r²SCAN gives SnGeSi4 (Imm2) a hole mass (harmonic mean over directions) of 0.177 m_e.
PET-OMat-S+D3(BJ) (machine-learned potential) predicts that a sheet of Mo3SSe4Te (Cm) (1 layer) has a cleavage energy of 0.55 J/m2.